Si₀.₅Ge₀.₅ (100) (2x1, H termination, 1 H/dimer atom), reaction Si-H* + Ti(NMe2)4 → Si-Ti(NMe2)3* + HNMe2 (ligand exchange on a hydrogen-ended surface), cell cross-section 1.22 nm² parallel to the surface | r2SCAN+rVV10 (remark: not checked against measurements; one random arrangement of the alloy) | E_ads before reaction (negative = bound) -0.64 eV | reaction energy ΔE, separated reactants → separated products -0.13 eV | reaction energy ΔE, separated reactants → adsorbed products (before desorption) -0.25 eV | energy required to desorb the gaseous product 0.12 eV